Simulation summary

Within PBEsol on HSE06 geometries, a pair made of a Ta substitutional on Hf and a Zr substitutional on Hf in baddeleyite-type hafnium oxide (charge -1, spin 1, about C1 symmetry, nucleus: O with 2 Hf at 2.00 to 2.08 Å and 1 Ta at 2.12 Å, 2.12 Å from the atom with the most spin) is found to have a Fermi contact hyperfine coupling a_iso of ¹⁷O of 3.31 MHz, an anisotropic part b of the ¹⁷O hyperfine interaction (A∥ = a_iso + 2b) of -1.47 MHz, a nuclear quadrupole coupling constant of ¹⁷O of -1.63 MHz and a Voronoi spin population of the atom of 0.077 electrons. Within HSE06 hybrid DFT, a pair made of a C substitutional on Si and an O-site vacancy in low quartz (silica) (overall spin moment 0 μB when the defect charge is 0, 1 μB when it is -1, metastable arrangement when it is 0) (remark: it has rearranged away from the named sites) is found to have a generalized coordinate change ΔQ, charge states 0/-1 of 3.04 amu^½ Å and a maximum ionic displacement between the 0 and -1 charge states of 0.32 Å.